{"compound": "Ge₃Si", "space_group": "Cm", "system": "In at the Ge position (site 9 of 9), 1 of 27 replaced", "method": "DFT (PBEsol)", "remark": "doubtful", "energy of substitution [eV]": 0.59}
{"compound": "K₃Au₃Sb₂", "space_group": "R-3m", "system": "Na at the K position (14-fold site), 1 of 12 replaced", "method": "DFT (PBEsol)", "energy of substitution [eV]": 0.26}
{"compound": "NaLi7O4", "space_group": "P-43m", "system": "Cd substituting for Na, 1 in 4", "method": "DFT (PBE)", "energy of substitution [eV]": 3.15}
{"compound": "Mg₃Pt₂Al", "space_group": "Fd-3m", "system": "Fe at the Pt position, 1 of 8 replaced", "method": "DFT (PBEsol)", "energy of substitution [eV]": 2.35}
{"compound": "AlB2-type hafnium diboride", "system": "Sc at the Hf position, 1 of 8 replaced", "method": "r2SCAN meta-GGA", "energy of substitution [eV]": 0.22}
{"compound": "Al3Sb2As", "space_group": "P3m1", "system": "Hg substituting for Al (next to 1 As and 3 Sb), 1 in 12", "method": "DFT (PBE)", "energy of substitution [eV]": 1.16}
{"compound": "PtTe", "space_group": "R-3m", "system": "Br at the Te position, +1% biaxial strain in the (0001) plane, 1/14 doping", "method": "PET-OMat-S (machine-learned potential)", "energy of substitution [eV]": 0.28}
{"compound": "Ti₂HfCN₂", "space_group": "Imm2", "system": "Pb at the Ti position (site 2 of 2), 1 of 10 replaced", "method": "DFT (PBE)", "remark": "doubtful: it includes the strain energy of another functional's geometry", "energy of substitution [eV]": 8.31}
{"compound": "SnSiGe₂", "space_group": "R3m", "system": "In at the Si position, 1 of 7 replaced", "method": "DFT (PBE)", "energy of substitution [eV]": -0.04}
{"compound": "calcium sulphide", "space_group": "R-3m", "system": "As at the S position, +1.2% biaxial strain in the (111) plane, 1/16 doping", "method": "PET-OMat-S (machine-learned potential)", "energy of substitution [eV]": 3.03}
{"compound": "C15 ZrZn₂", "system": "Mo at the Zr position, 1 of 8 replaced", "method": "DFT (PBE)", "energy of substitution [eV]": 0.69}
{"compound": "lithium nitride hydride", "space_group": "C2/c", "system": "O at the N position, 1 of 4 replaced", "method": "r2SCAN meta-GGA", "energy of substitution [eV]": -2.31}
{"compound": "HfTaNbC3", "space_group": "P3m1", "system": "Zr substituting for Nb, 1 in 4", "method": "r2SCAN meta-GGA", "remark": "doubtful: it includes the strain energy of another functional's geometry", "energy of substitution [eV]": -0.80}
{"compound": "Si₃GeO₈", "space_group": "Cmmm", "system": "Al at the Si position (site 2 of 2), 1 of 6 replaced", "method": "PBE+D3", "remark": "doubtful: it includes the strain energy of another functional's geometry", "energy of substitution [eV]": 0.53}
{"compound": "WMoSeTe₃", "space_group": "P3m1", "system": "Sb at the Se position, 1 of 4 replaced", "method": "rev-vdW-DF2", "remark": "doubtful", "energy of substitution [eV]": 1.58}
{"compound": "PbS", "space_group": "I4/mmm", "system": "Cl substituting for S, under -0.5% of biaxial strain in the (001) plane, 1 in 16", "method": "DFT (PBE)", "energy of substitution [eV]": -0.18}
{"compound": "AgCuAl2O4", "space_group": "P-6m2", "system": "N substituting for O (next to 3 Al and 1 Cu), 1 in 16", "method": "SevenNet-0 (machine-learned potential)", "energy of substitution [eV]": 4.37}
{"compound": "Hf₄TiC₅", "space_group": "C2/m", "system": "Nb at the Hf position (site 2 of 2), 1 of 12 replaced", "method": "vdW-DF-cx", "remark": "doubtful: it includes the strain energy of another functional's geometry", "energy of substitution [eV]": 0.65}
{"compound": "indium(III) phosphide", "space_group": "Imm2", "system": "Sn at the P position, -1.2% biaxial strain in the (110) plane, 1/16 doping", "method": "PET-OMAD-S (machine-learned potential)", "energy of substitution [eV]": 1.57}
{"compound": "MnNiF₄", "space_group": "Cmmm", "system": "Bi at the Ni position, 1 of 4 replaced", "method": "DFT (PBEsol)", "energy of substitution [eV]": 0.08}
{"compound": "tantalum diselenide", "system": "vanadium at the Ta position in a sheet, 1 of 12 replaced", "method": "r2SCAN meta-GGA", "energy of substitution [eV]": -0.32}
{"compound": "YB₂C₂", "space_group": "P4/mbm", "system": "La at the Y position, 1 of 8 replaced", "method": "rev-vdW-DF2", "remark": "doubtful: it includes the strain energy of another functional's geometry", "energy of substitution [eV]": 0.56}
{"compound": "Ga₅Al₂As₇", "space_group": "Cm", "system": "Ge at the Ga position (site 2 of 5), 1 of 15 replaced", "method": "r2SCAN meta-GGA", "remark": "doubtful: it includes the strain energy of another functional's geometry", "energy of substitution [eV]": 1.63}
{"compound": "Ge7Si3", "space_group": "Cm", "system": "As substituting for Ge (site 1 of 7), 1 in 21", "method": "DFT (PBEsol)", "energy of substitution [eV]": 0.55}